Q: What does PBEsol + non-self-consistent spin-orbit coupling on rescaled r2SCAN geometries give for a suspended (100)-oriented film, 0.5 nm in thickness, of Ta [Im-3m] (3 monolayers)?
A: The density of states at the Fermi level is 0.949 states/(eV atom).

Task: estimate the HSE06 on r2SCAN geometries result for an O atom (bonded to 2 In and 1 Zn at 1.84 to 2.05 Å) in InGaZnO4 in a low-density amorphous state at 4.75 g/cm³ (quenched sample no. 1, free of defects) (remark: such values missed their lab check; a learned potential made the glass).
Answer: ¹⁷O C_Q 4.26 MHz

Task: estimate the r2SCAN+rVV10//rev-vdW-DF2 result for the elementary step CH3N(C)CH2* + * → CH3N(C)CH* + H* on Ru(0001) (remark: the same calculation in rev-vdW-DF2 missed its lab check).
Answer: barrier height from the adsorbed reactant to the transition state 0.59 eV

Task: estimate the PBEsol on HSE06 geometries result for a zinc–iron defect pair (Zn(Si)–Fe(i)) in c-Si (charge -1, spin 3/2, about C3v symmetry, nucleus: Zn with 4 Si at 2.29 to 2.42 Å and 1 Fe at 2.46 Å, part of the defect, 2.46 Å from the atom with the most spin) (remark: the isotropic part lacks core polarization).
Answer: ⁶⁷Zn Fermi contact parameter a 0.51 MHz and ⁶⁷Zn anisotropic hyperfine constant b (A∥ = a + 2b) -0.57 MHz

Q: What does r²SCAN give for an O vacancy occupied by a single H atom in amorphous In-Ga-Zn-O (In:Ga:Zn = 2:1:1) (q = -1, d(H–Zn) = 1.67 Å, d(H–In) = 1.92 Å, d_min(H···O) = 2.67 Å) (remark: a learned potential made the glass; this method's wavenumbers just missed their lab check)?
A: The highest-frequency H vibrational mode (harmonic) is 1568 cm^-1 and the QTAIM charge of H is -0.46 e.

Task: estimate the r2SCAN+rVV10 on rescaled rev-vdW-DF2 geometries result for the Ti_Al defect in the topmost plane of the Al-terminated (110) surface of Al3Ti (remark: the same calculation in rev-vdW-DF2 missed its lab check on pure metals).
Answer: Ti_Al defect formation energy with chemical potentials from solid Ti and solid Al 1.22 eV and E_segr from a like site at 5.4 Å depth to this site (negative if exothermic) 0.38 eV

Task: estimate the ωB97M-V//ωB97X-D3(BJ) result for the gas-phase dissociation InH3(AsH3)⁺ (in loosely held pieces) → InH3 + AsH3⁺ (remark: not checked against measurements).
Answer: ΔE of dissociation at 0 K 2.52 eV

Task: estimate the HSE06 result for hydrogen at an interstitial site in beta-Si3N4 (q = -1) (remark: its small supercell probably lowers the symmetry).
Answer: distance between H and its 4th closest N neighbour 2.11 Å, bond-stretching force constant k between H and its 4th closest N atom 5.0 eV/Å², distance between H and its 5th closest N neighbour 2.12 Å, bond-stretching force constant k between H and its 5th closest N atom 3.9 eV/Å², 3rd shortest H–Si interatomic distance 2.24 Å and H–Si stretching force constant for the 3rd nearest Si atom -0.4 eV/Å²

Task: estimate the ωB97M-V/SMD//B3LYP-D4 with no outer waters result for WO2(C3H2O4)(OH)(H2O)⁻ (aq) (distorted octahedral, singlet, ligand bound by 2 carboxyl O; ligand, in any protonation state: malonate).
Answer: WBI_min(W–O_carboxyl) 0.36, greatest Wiberg BO of any W–O(carboxy) bond 0.52, min. WBI(W=O) 1.65, largest Wiberg bond order between W and an oxo ligand 1.67, tungsten–hydroxo Wiberg bond order (WBO) 0.80 and W–OH2 Wiberg bond index 0.18

Q: What does optB86b-vdW give for an α-In2Se3 bilayer whose upper layer (4-fold side up) shifts laterally from BaCcB to CbAaC over an AbBcA lower layer (4-fold side down) (under +1% biaxial strain, stacking listed bottom to top, anions in uppercase) (remark: not checked against measurements; sensitive to the choice of valence shells; a change to the β form may be easier than sliding)?
A: The energy barrier to lateral sliding of the layers is 25.78 meV per unit cell and the areal sliding energy barrier is 1.782 meV Å⁻².

Task: estimate the RPBE//rev-vdW-DF2 result for the reaction H2* → 2 H* on Mo(110) precovered with 1.1 PhEt per nm² (1.75 nm² cell, PhEt: ethylbenzene) (remark: not checked against measurements; it may split as it lands).
Answer: reaction energy E_rxn, non-interacting separate adsorbates -0.97 eV

Q: What does LDA on r2SCAN geometries give for shear displacement of 1/6[11-2] across the (111) slip plane in GaAs [F-43m] (glide set, 2% biaxial tensile strain in the slip plane) (remark: not checked against measurements)?
A: The unstable stacking-fault energy, relaxed only along the normal is 1250 mJ/m² and the generalised stacking fault energy at complete slip, with relaxation restricted to the normal direction is 64.0 mJ/m².